Simulation summary

formula; system; method; remark; ⁷¹Ga quadrupolar coupling constant C_Q [MHz]
a-InGaZnO4 at a low density of 5.53 g/cm³; Ga atom (bonded to 5 O at 1.85 to 2.23 Å), defect-free, quenched sample 8; LAK on r²SCAN geometries; "such values missed their lab check; a learned potential made the glass"; -14.9